Calculated properties

1. rock salt Al0.67Sc0.33N with Lu on 16.7% of the cation sites, stress-free, one quasi-random Al24Sc16Lu8N48 cell: r²SCAN+rVV10 mean Bader charge of Al 2.51 e, mean Bader charge of Sc 1.89 e, mean Bader charge of Lu 1.93 e, mean Bader charge of N -2.21 e